BHCl2(ads) → BCl2(ads) + H(ads) on the Rh(211) surface | harmonic transition-state theory on optB88-vdW//rev-vdW-DF2 (remark: the same calculation in rev-vdW-DF2 missed its lab check on barriers) | log10 of the forward rate constant in s⁻¹ (200 °C) 12.2 | log10 of the forward rate constant in s⁻¹ (300 °C) 12.4 | log10 of the forward rate constant in s⁻¹ (400 °C) 12.6 | log10 of the backward rate constant in s⁻¹ (300 °C, per site at unit coverages) 9.7 | log10 of the reaction probability per collision from the gas (300 °C) 0.0
model SiOCH surface (methylated a-SiO2, 2.8 Si-CH3 and 1.4 OH per nm²) bearing O-MoOF3* formed from O-H* and MoOF4 with release of HF, reaction MoOF3* + H2 → MoHF3(OH)*, 10 Pa gas pressure, 1.45 nm² cell | transition-state theory on HSE06-D3(BJ)//r²SCAN+rVV10 (remark: not checked against measurements; one patch of a glass that a learned potential made; the adsorbed and transition states count from slightly different forms of the surface; the product can fall back, so it assumes a further step that takes 1 s; the reference surface relaxed to a lower form; the slab may have a lower form; with estimated vibrations) | log10 of the net rate per site in s⁻¹, ignoring competing reactions (150 °C) -24.2 | log10 of the net rate per site in s⁻¹, ignoring competing reactions (250 °C) -21.7 | log10 of the net rate per site in s⁻¹, ignoring competing reactions (350 °C) -20.1 | log10 of the net rate per site in s⁻¹, ignoring competing reactions (450 °C) -19.0
cubic Y2O3 (Ia-3), Al on Y's site next to Si on Y's site, charge -1, C1 symmetry | RPBE at r²SCAN's lattice (remark: the structure may be metastable in r2SCAN) | bond length Si-O (the shortest at the defect) 1.748 Å | mean distance from Al to 3 O neighbours (for the defect's Al) 1.830 Å
MgF2 (110) surface, reaction MgH* + F* → Mg vacancy + MgHF(g) at a top Mg atom (originally bonded to 5 F), in-plane supercell area: 1.58 nm2 | rev-vdW-DF2//r²SCAN+rVV10 (remark: not checked against measurements; a state may be metastable) | desorption energy of the etch product 4.60 eV
the reaction Al(MeCp)I* → AlI* + (MeCp)* on Al/Sc-terminated Al3Sc(111) | rev-vdW-DF2 (remark: this method missed its lab check; an adsorbate has partly split) | activation barrier from the adsorbed reactant 0.25 eV
H_i defect in amorphous In-Ga-Zn oxide, cation ratio In:Ga:Zn = 2:3:1, defect charge -1, Ga–H bond of 1.56 Å, H to nearest O 2.25 Å | r²SCAN (remark: a learned potential made the glass; this method's wavenumbers just missed their lab check) | highest harmonic wavenumber of H 1957 cm-1 | Bader charge of H -0.43 e
EI fragmentation pathway PdI + e⁻ → Pd⁺ + I + 2e⁻ (gas phase) | r²SCAN-D4//ωB97X-D3(BJ) (remark: not checked against measurements; includes a large, rough spin-orbit shift) | thermochemical threshold energy at 0 K 10.74 eV
2H-WS2:As (P63/mmc, 6.25% S-site substitution, [As] = 2.3×10²¹ cm⁻³), layered bulk, neutral dopants in a periodic supercell, undoped r2SCAN+rVV10 lattice parameters, without SOC | HSE06 on r²SCAN+rVV10 geometries (remark: not checked against measurements) | energy of the conduction valley at 0.25 of the way from K to H relative to the band edge (undoped host) 0.125 eV | change on doping in the energy of the conduction valley at 0.25 of the way from K to H relative to the band edge 0.060 eV
monoclinic hafnium(IV) oxide, migration of the Co interstitial, path: the lowest for long-range travel within one plane, charge 0 | r²SCAN (remark: a rival form or path lies close; the supercell may bias an open shell's anisotropy; not checked against measurements) | slope of the migration barrier with tensile biaxial strain in the (001) plane -110 meV/% | slope of the migration barrier with tensile strain under uniaxial stress along [100] -45 meV/%
otherwise Cl-covered Si(001)-2×1, reaction H* + H* → H2(g) (recombinative desorption) at the two atoms of one dimer (Si-H and Si-H), 2.36 nm² cell | transition-state theory on HSE06-D3(BJ)//r²SCAN+rVV10 with a CCSD(T) cluster correction (remark: r2SCAN+rVV10 missed its lab check on barriers) | log10 of the rate constant of crossing the barrier in s⁻¹ (400 °C) -7.5 | log10 of the rate constant of crossing the barrier in s⁻¹ (600 °C) -2.7 | log10 of the rate constant of crossing the barrier in s⁻¹ (800 °C) 0.3 | log10 of the rate constant of crossing the barrier in s⁻¹ (1000 °C) 2.4
clean (110) facet of Mo, reaction Mo(PhEt)2 → Mo(PhEt)* + PhEt* (Mo(PhEt)2 = bis(ethylbenzene)molybdenum) at a full inhibitor layer of ethanol (bound by EtOH → C2H5O* + ½ H2; 5.9 per nm²), 1.54 nm² periodic slab model | rev-vdW-DF2//r²SCAN+rVV10 (remark: not checked against measurements; from a constrained structure, not a true saddle; the inhibitors move aside, over an unknown barrier; the top may be a constrained point on the way into the layer) | transition-state energy (relative to the separated reactants) 3.76 eV | activation barrier (from the adsorbed state) 4.19 eV | shift of the transition-state energy by the inhibitor (inhibited less uninhibited surface, each at its best site) 6.66 eV
the gas-phase dissociative ionization e⁻ + IrH(CO) → Ir(CO)⁺ + H + 2 e⁻ | r²SCAN-D4//ωB97X-D3(BJ) (remark: not checked against measurements; includes a large, rough spin-orbit shift) | thermochemical threshold energy at 0 K 11.53 eV
TiO2:Zr (rutile, 1 Zr_Ti in 8 f.u.), fully strained epitaxial (101) film on SnO2, P1 phase, ideal rutile axes, monodomain, T = 0 K, fixed strain | r²SCAN+rVV10 with PBEsol's Born charges and ε∞ (remark: this method missed its lab check; for one orientation of the dopants; the cell is polar, so this may be a frozen ferroelectric's response; r2SCAN+rVV10 missed a lab check of how strain shifts anatase's soft mode; undoped rutile TiO2 comes out much too soft) | polarization induced by 1 MV/cm (normal to the film, in the softer sense) 12.58 μC/cm² | energy density stored at 1 MV/cm (normal to the film, in the softer sense) 6.12 J/cm³
bare W(110), reaction [CH2O]* + Mo(NtBu)2(NMe2)2 → NMe2* + [CH2O]Mo(NtBu)2(NMe2)* (Mo(NtBu)2(NMe2)2 = bis(tert-butylimido)bis(dimethylamido)molybdenum) at a full inhibitor layer of trimethoxy(propyl)silane (bound by Si(nPr)(OMe)3 → SiC5H13O2* + CH2O* + ½ H2; 2.0 per nm²), less one molecule per cell,, 1.48 nm² cell | r²SCAN+rVV10 (remark: not checked against measurements; the reference layer relaxed to a lower form) | reaction energy (from the separated reactants to the adsorbed products) -1.75 eV
In substituting for one Rh atom at a depth of 4.3 Å in Al/Rh-terminated RhAl(110) | RPBE on rescaled rev-vdW-DF2 geometries (remark: the same calculation in rev-vdW-DF2 missed its lab check on pure metals) | substitution energy (In taken from gaseous InH3 minus 3/2 H2, Rh returned to solid Rh) 2.24 eV
amorphous InGaZnO4 generated with a cooling rate of 270 K/ps, Zn atom (bonded to 4 O; 3.95 Å from the defect) at an O vacancy holding one H (charge -1; as H on metal; the missing O was bonded to 2 In and 2 Ga; nearest metals Ga at 2.1 Å, In at 2.4 Å, Ga at 2.4 Å, In at 2.8 Å and In at 3.2 Å) | HSE06 on r²SCAN geometries (remark: such values missed their lab check; a learned potential made the glass; it may ionize in a larger cell; metals trap two of the electrons, and in HSE06 such forms are almost never as stable as charge +1; includes a lasting rearrangement of the glass) | quadrupole coupling C_Q of ⁶⁷Zn 7.4 MHz
gas-phase dissociative ionization e⁻ + Sr(C5Me5) → Sr⁺ + C5Me5 + 2 e⁻ | ωB97M-V//ωB97X-D3(BJ) (remark: not checked against measurements) | thermochemical threshold energy at 0 K 8.22 eV
rock salt Al0.75Sc0.25N with Zn on 2.08% of the cation sites and Si on 2.08% of the cation sites, stress-free, one quasi-random Al34Sc12SiZnN48 cell | HSE06 on r²SCAN+rVV10 geometries (remark: the same calculation in r2SCAN+rVV10 missed its lab check) | energy relative to the wurtzite phase 182.5 meV per formula unit
unsupported 8-cation-layer Hf0.5Zr0.5O2 (-101) slab cleaved from the monoclinic P21/c phase, alternating Hf and Zr planes, 1 O per surface per 35 Å² cell replaced by 2 F each | r²SCAN+rVV10 (remark: not checked against measurements) | surface stress along the cell's 5.21 Å edge (positive if tensile) 0.69 N/m | surface stress perpendicular to the cell's 5.21 Å edge (positive if tensile) 2.09 N/m | magnitude of the shear surface stress along the cell's 5.21 Å edge 0.01 N/m
V_O near the SiO2/Si(001) interface, interface 2, depth 0.6 Å into a-SiO2, 2 silicon neighbors | HSE (remark: one site in one model; one charge is only metastable; this method missed its lab check; includes rebonding) | vertical level above valence band of Si (charge +1 to 0) 0.73 eV | relaxation energy after the vertical transition (charge +1 to 0) 2.34 eV | mass-weighted displacement ΔQ between the charge states (+1/0) 16.5 amu^½ Å
HNEtMe adsorbed on bare Co(0001), non-dissociative adsorption, θ = 1.19 nm⁻² | vdW-DF2 (remark: the same calculation in r2SCAN+rVV10 missed its lab check) | adsorption energy (negative if bound) -0.76 eV
the gas-phase dissociation MoCpH(CO)⁺ → MoH(CO) + Cp⁺ | ωB97M-V//ωB97X-D3(BJ) (remark: not checked against measurements) | dissociation energy at 0 K 5.62 eV
Si at the (11-23)[1-100] symmetric tilt grain boundary of hcp Ru, optimal segregation site, A = 0.83 nm² per solute atom | r²SCAN | shortest Si-Ru distance from the solute 2.45 Å | Bader charge of the Si solute 0.51 e | Voronoi volume of the Si solute 14.1 Å³
OH-terminated amorphous Ta2O5 (4.7 groups/nm²) after MoCl5 chemisorption to give MoCl4* and Cl* (optimized product with one O lost from the surface to Mo), reaction MoOCl4* + H2 → MoHCl4(OH)*, 1.27 nm² periodic slab model | HSE06-D3(BJ)//r²SCAN+rVV10 (remark: not checked against measurements; a higher saddle may lie on the way; one patch of a glass that a learned potential made; the precursor's own reaction is doubtful; the reference surface relaxed to a lower form; the slab has a lower form) | activation barrier (from the adsorbed state) 2.03 eV | transition-state energy (relative to the separated reactants) 1.89 eV
amorphous In-Ga-Zn-O (In:Ga:Zn = 1:2:1), Ga atom (bonded to 4 O; 3.18 Å from the defect) at interstitial H (charge +1; as a hydroxyl; nearest metals Ga at 2.3 Å, Zn at 2.4 Å, Ga at 2.5 Å, Zn at 2.7 Å and Ga at 2.9 Å) | LAK on r²SCAN geometries (remark: such values missed their lab check; a learned potential made the glass) | quadrupole coupling C_Q of ⁷¹Ga -24.7 MHz
H-terminated InN(0001) apart from the reaction site, reaction GaH(g) + NH2* → NH(GaH2)* (insertion in a surface bond) at a surface In atom, three out of four top-layer atoms carry H, as does an In next to the site, 1.30 nm² simulation cell | transition-state theory on r²SCAN+rVV10 (remark: not checked against measurements; a lower path may exist; the surface rearranged as it relaxed) | log10 of the rate constant of crossing the barrier in s⁻¹ (from the adsorbed state, 400 °C) -5.1 | log10 of the rate constant of crossing the barrier in s⁻¹ (from the adsorbed state, 550 °C) -1.7 | log10 of the rate constant of crossing the barrier in s⁻¹ (from the adsorbed state, 700 °C) 0.6
perovskite (SrHfO3)_8 cell with Ga occupying 1 and Ta occupying 1 of the Hf positions, most stable configuration found, fully relaxed, P-1 symmetry, pseudocubic a ≤ b ≤ c | DFT-LDA (remark: not checked against measurements) | lattice constant a 4.001 Å | lattice constant b 4.004 Å | lattice constant c 4.010 Å | volume per formula unit 64.26 Å³ | mean bond angle at the anions that join octahedra 158.0 degrees | largest deviation of a cell angle from 90° 0.2 degrees
amorphous Al2O3 (7.2 F nm⁻²), reaction Al(hfac)* + F* + Hhfac(g) → Al(hfac)2* + HF(g) at a top Al atom (originally bonded to 2 O and 2 F), in-plane supercell area: 1.11 nm2 | r²SCAN+rVV10 (remark: not checked against measurements; a state may be metastable; crowded by its periodic images; one patch of a glass that a learned potential made; the surface is metastable, as it has a lower form) | reaction energy of the ligand's uptake -0.14 eV
ZrCp(NMe2)3 adsorbed on bare TiN(100), non-dissociative adsorption, θ = 0.86 nm⁻² | vdW-DF2 (remark: the same calculation in r2SCAN+rVV10 missed its lab check) | adsorption energy (negative if bound) -1.27 eV
amorphous In-Ga-Zn oxide (In:Ga:Zn = 2:1:1), H atom (neighbours In at 1.79 Å (which has 5 O), Zn at 1.95 Å (4 O); nearest O at 2.47 and 2.50 Å) at interstitial H (charge -1; as H on metal; nearest metals In at 1.8 Å, Zn at 2.0 Å, In at 2.8 Å, In at 2.9 Å and Ga at 2.9 Å) | r²SCAN (remark: such values missed their lab check, which had only other elements; a learned potential made the glass; usually not the lowest form at this charge) | quadrupole coupling C_Q of ²H 0.064 MHz | field-gradient asymmetry η 0.12
Si2ON2 (disilicon dinitride oxide) (Cmc2_1), Re replacing Si, chemical potentials referenced to the elemental phases | HSE (remark: a hybrid suits this metal reservoir poorly; not checked against measurements) | formation energy with Fermi level in mid gap 6.57 eV | most stable charge with Fermi level in mid gap 0.00 e | formation energy with Fermi level at valence band top (charge +2) 2.96 eV | formation energy with Fermi level at valence band top (charge +1) 3.87 eV | formation energy with Fermi level at valence band top (charge 0) 6.57 eV | formation energy with Fermi level at valence band top (charge -1) 11.07 eV
two-dimensional CuInP2S6 monolayer of the CuInP2S6 type, in a form that is antipolar, with alternate rows of cells reversed, on the polar form's lattice | r²SCAN+rVV10 (remark: not checked against measurements) | energy relative to the polar form -37.4 meV per 10-atom cell